First-principles data

Task: estimate the LDA result for Si_As (next to 2 Ga and 2 In) in As3GaIn3Sb (No. 25) (1 out of 12) (remark: doubtful: it includes the strain energy of another functional's geometry).
Answer: substitution energy 1.12 eV

Task: estimate the SevenNet-0 (machine-learned potential) result for Zn_Cu in Cu2O2Sr (No. 141) (1 out of 12).
Answer: substitution energy -0.60 eV

Q: What does HSE06 give for Se_Te in a sheet of I6Li2Te (1 out of 7) (remark: doubtful: it includes the strain energy of another functional's geometry)?
A: The substitution energy is 1.15 eV.

Q: What does PBEsol give for Bi_Hf (next to 6 Se) in a sheet of Hf3S4Se6Zr2 (1 out of 6)?
A: The substitution energy is 3.97 eV.